At the r²SCAN level, AlSiCN [P3m1] shows a κ<sub>L</sub> along a at 300 K (BTE, r2SCAN) of 335.00 W/m-K, a r2SCAN lattice thermal conductivity κ<sub>L</sub> in the b direction at 300 K from the phonon Boltzmann equation of 335.00 W/m-K, a c-axis κ<sub>lat</sub> at 300 K from first-principles Boltzmann transport (r²SCAN) of 231.94 W/m-K, a mean free path above which phonons carry half of the heat at 300 K (Boltzmann transport, r²SCAN) of 465.2 nm, a direction-averaged phonon thermal conductivity of the isotopically pure crystal at 300 K from the Boltzmann transport equation with r2SCAN of 308.47 W/m-K and a proportion of heat-carrying phonon scattering due to four-phonon interactions in an r2SCAN BTE calculation at 300 K of 2.0 %.

According to HSE06 with independent particles, hausmannite (trimanganese tetraoxide) (wavelength: 671) has an α at 671 nm based on the HSE06 electronic structure of 0 per μm, a HSE06 high-frequency dielectric constant in the independent-particle approximation of 4.40 and a V<sub>d</sub> (HSE06 bands) of 14.0.

According to r²SCAN, BaLa<sub>2</sub>O<sub>2</sub> [I4/mmm] has a density ρ of 4.37 g/cc, an energy relative to competing phases of 28 meV per atom, a cohesive energy (E<sub>coh</sub>) of 5.54 eV per atom and a N(E<sub>F</sub>) of 0.48 per eV per atom.

At the r²SCAN level, Fe5C2 [C2/c] shows a formation enthalpy of 0.17 eV per atom.

At the r²SCAN+rVV10 level, HfS3 [P21/m] shows a mean atomic volume of 20.4 Å³/atom.

According to r²SCAN, Cd2SnSiAs4 [I-4] has a computed VBM–CBM gap of 0.50 eV.

According to r²SCAN, Ti2WIn [P4/mmm] has a mean atomic volume of 17.4 Å³/atom.

At the HSE level, Ho<sub>2</sub>Te<sub>3</sub> (holmium(III) telluride) [Fddd] shows a phonon thermal conductivity in the direction of highest conductivity at 300 K from HSE06 Boltzmann transport calculations of 2.25 W/m-K.